According to r²SCAN on HSE06 geometries, substitutional cobalt on the indium site in c-indium oxide (charge 0, spin 2, on the In site with 6 O at a mean 2.18 Å, about S6 symmetry, nucleus: In with 6 O at 2.13 to 2.24 Å, 3.81 Å from the atom with the most spin, mean of 6 alike) has a spin density integrated over the atom's Voronoi cell of 0.003 electrons.
According to r²SCAN on HSE06 geometries, the hydrogen interstitial paired with the carbon interstitial in silicon (charge 0, spin 1/2, about C1 symmetry, nucleus: Si with 4 Si at 2.37 to 2.44 Å, 3.34 Å from the atom with the most spin) has a spin density integrated over the atom's Voronoi cell of 0.036 electrons.
At the DD-PBE0 on HSE06 geometries level, a silicon vacancy defect in hafnium silicate (I41/amd) (charge -2, spin 1, about C2 symmetry, nucleus: Si with 4 O at 1.62 to 1.63 Å, 3.73 Å from the atom with the most spin, mean of 2 alike) (remark: this charge is never the stable one) shows a spin density integrated over the atom's Voronoi cell of 0.009 electrons.
At the DD-PBE0 on HSE06 geometries level, a nitrogen vacancy defect paired with substitutional phosphorus on the silicon site in β-silicon nitride (charge +1, spin 1/2, on the N site with 3 Si at a mean 1.74 Å, about C1 symmetry, nucleus: Si with 4 N at 1.72 to 1.75 Å, 2.91 Å from the atom with the most spin) (remark: this charge is never the stable one) shows a spin density integrated over the atom's Voronoi cell of 0.010 electrons.